Within hybrid DFT (HSE06), cubic Ti<sub>2</sub>WAl (Fm-3m, cubic) (remark: doubtful: the average over energy may be far from the value at the Fermi level itself, and can even change the other way) is found to have a N(E) within ~0.4 eV of E<sub>F</sub> of 0.508 states/eV per atom.

Within DFT (PBEsol), a neutral Fe vacancy (next to 4 Co and 4 Fe) in Fe3Co2 (I4/mmm) (25-atom cell, Fe-rich) is found to have a defect formation energy of 1.94 eV.

Te substituting for Se in 2H-NbSe2 (P63/mmc) (1 in 16) was studied in r2SCAN+D3(BJ), where its unit-cell edge length a equals 3.479 angstrom, its cell parameter along the c axis equals 12.94 angstrom, its mean distance between the dopant and its 3 nearest neighbours equals 2.810 angstrom and its change in average atomic volume equals 1.608 %.

An aluminum-for-zinc substitution (site 1 of 2) in trigonal CdZn<sub>2</sub>Se<sub>3</sub> (P3m1, trigonal) (site fraction 1/8) was studied in DFT (LDA) (remark: doubtful: it includes the strain energy of another functional's geometry), where its substitution energy E<sub>sub</sub> equals 0.64 eV.

A nanosheet of trigonal TiHf<sub>2</sub>S<sub>6</sub> (P-31m, trigonal) (2-layer) was studied in DFT (LDA), where its VBM depth below vacuum equals 6.35 eV.

Within hybrid DFT (HSE06), a tin-for-gallium substitution (12-fold site) in cubic Y<sub>4</sub>PtGa<sub>12</sub> (Im-3m, cubic) (site fraction 1/24) (remark: doubtful: it includes the strain energy of another functional's geometry) is found to have a substitution energy E<sub>sub</sub> of 0.67 eV.

A (100)-oriented surface of tetragonal FrAuI<sub>2</sub>Cl (I4/mmm, tetragonal) (12.2 Å thick layer) was studied in hybrid DFT (HSE06), where its theoretical direct band gap equals 1.636 eV.

Within PET-OMat-S (machine-learned potential), rhombohedral Rb<sub>4</sub>PtAs<sub>2</sub> (R-3m, rhombohedral) is found to have a Voigt–Reuss–Hill shear modulus of 6.08 GPa, an aggregate Young's modulus Y (VRH) of 15.90 GPa, a C11 of 23.50 GPa, a C12 of 10.46 GPa, a C13 of 7.43 GPa and a C33 of 26.92 GPa.

Within hybrid DFT (HSE06), a neutral missing ruthenium atom (site 2 of 2) in tetragonal Ti<sub>5</sub>Ru<sub>4</sub>Ga (P4/mmm, tetragonal) (40 atoms per supercell) is found to have a N(E) within ~0.4 eV of E<sub>F</sub> of 0.311 states/eV per atom.

Within DFT (r2SCAN), a (100)-oriented surface of tetragonal Zr<sub>2</sub>Rh<sub>2</sub>Ag (P4/mbm, tetragonal) (11.2 Å thick layer) is found to have a ⟨d<sub>NN</sub>⟩ of 2.717 angstrom, a vertical distance between the film's topmost and bottommost nuclei of 9.662 angstrom and a shortest nearest-neighbor distance of 2.641 angstrom.

Within SevenNet-l3i5 (machine-learned potential), Ti5In (Amm2) is found to have a mean atomic volume of 18.1 A^3/atom.

Within DFT (r2SCAN), Mo3Rh5 (Amm2) is found to have a N(E) within ~0.4 eV of E<sub>F</sub> of 0.757 states/eV per atom.

Ti3NiAgAl (I4/mmm) was studied in optB86b-vdW, where its N(E) within ~0.4 eV of E<sub>F</sub> equals 1.048 states/eV per atom.

Within DFT (PBEsol), orthorhombic MgCd<sub>2</sub>SSe<sub>2</sub> (Cmc2<sub>1</sub>, orthorhombic) is found to have a transverse sound velocity v<sub>t</sub> of the polycrystalline aggregate of 1.830 km/s and an elastic Debye temperature θ<sub>D</sub> of 206.8 K.

LaPtAlO6 (P312) was studied in MS2, where its N(E) within ~0.4 eV of E<sub>F</sub> equals 0.651 states/eV per atom.

A (101) thin film of Rh<sub>5</sub>Al (~11 Å thick ({331} of the parent cubic lattice), outermost Rh replaced by Co) was studied in DFT (r2SCAN), where its N(E) within ~0.2 eV of E<sub>F</sub> equals 1.007 states/eV per atom, its spin polarization near the Fermi level equals 1.74 % and its largest atomic spin magnetic moment equals 2.214 μB.

Within DFT (r2SCAN), a neutral missing scandium atom in hexagonal ScHfPt<sub>4</sub>In<sub>2</sub> (P-6m2, hexagonal) (32 atoms per supercell) is found to have a N(E) within ~0.4 eV of E<sub>F</sub> of 0.490 states/eV per atom.

Within rVV10, trigonal Ge<sub>2</sub>Bi<sub>2</sub>S<sub>5</sub> (P-3m1, trigonal) is found to have a ΔH<sub>f</sub> of -0.44 eV atom⁻¹.

Within mBEEF, the (110) surface of ScRu2Bi (Fm-3m) (4.5 Å film) (remark: doubtful: it includes the strain energy of another functional's geometry) is found to have an E<sub>surf</sub> of 1.47 J/m2.

A nanosheet of rhombohedral GeBi<sub>2</sub>Se<sub>4</sub> (R-3m, rhombohedral) (2-layer) was studied in DFT (r2SCAN), where its E<sub>vac</sub> − E<sub>CBM</sub> equals 4.81 eV.

Within DFT (PBEsol), a (100)-oriented surface of monoclinic YFeF<sub>6</sub> (C2/m, monoclinic) (7.9 Å thick layer) is found to have a ⟨d<sub>NN</sub>⟩ of 1.926 angstrom, a vertical distance between the film's topmost and bottommost nuclei of 8.393 angstrom and a shortest nearest-neighbor distance of 1.779 angstrom.

Within DFT (r2SCAN), cubic Pt<sub>7</sub>Cu (Fm-3m, cubic) is found to have a unit-cell edge length a of 7.812 angstrom. When Pt7Cu (Fm-3m) is measured, a = 7.789 Å (kitagohaite, Ca7Ge type, powder XRD).

A (100)-oriented surface of orthorhombic SrMgSi (Pnma, orthorhombic) (7.7 Å thick layer) was studied in hybrid DFT (HSE06), where its theoretical direct band gap equals 0.417 eV.

A molybdenum-for-aluminum substitution in zinc-blende AlN (site fraction 1/16) was studied in DFT (r2SCAN) (remark: doubtful: differences from other cells or methods may come from unequal k-meshes, smearings or other settings), where its largest atomic spin magnetic moment equals 1.507 μB.

A (100)-oriented surface of orthorhombic Y<sub>4</sub>ZnGa<sub>3</sub> (Imm2, orthorhombic) (4.0 Å thick layer) was studied in DFT (PBEsol), where its work function Φ equals 2.93 eV.

A (10-10)-oriented surface of hexagonal La<sub>3</sub>IrSn<sub>3</sub>Ge<sub>2</sub> (P-62m, hexagonal) (19.8 Å thick layer) was studied in mBEEF (remark: doubtful: the cells may differ in a second way, such as a distortion that only some of them made, so their differences needn't come from the stated change), where its N(E) within ~0.2 eV of E<sub>F</sub> equals 0.431 states/eV per atom.

A (100)-oriented surface of monoclinic FePt<sub>3</sub>Ga (C2/c, monoclinic) (8.7 Å thick layer) was studied in r2SCAN+rVV10, where its N(E) within ~0.2 eV of E<sub>F</sub> equals 0.532 states/eV per atom, its spin polarization near the Fermi level equals -18.96 % and its largest atomic spin magnetic moment equals 3.534 μB.

A (110)-oriented surface of tetragonal NbVRu<sub>2</sub> (P4/mmm, tetragonal) (8.2 Å thick layer) was studied in HISS, where its work function Φ equals 4.73 eV.

Within DFT (PBEsol), a (10-10) thin film of CaAg<sub>2</sub>In (about 8 Å thick, orientation given in the ordered crystal's axes, with copper in place of the outermost silver) is found to have a ⟨d<sub>NN</sub>⟩ of 2.650 angstrom, an out-of-plane distance between the outermost atoms of 6.448 angstrom and a distance from a substituted site to the nearest host atom in the film of 2.542 angstrom.

Within GAM, a (11-20)-oriented surface of hexagonal KZnSb (P6<sub>3</sub>/mmc, hexagonal) (9.0 Å thick layer) is found to have a VBM depth below vacuum of 3.76 eV.

A nanosheet of InGaSeTe was studied in DFT (PBEsol) (remark: doubtful), where its E<sub>vac</sub> − E<sub>CBM</sub> equals 4.49 eV.

Within DFT (PBEsol), a (110)-oriented surface of orthorhombic BaZrF<sub>6</sub> (Cmme, orthorhombic) (9.5 Å thick layer) is found to have an E<sub>surf</sub> of 0.32 J/m2.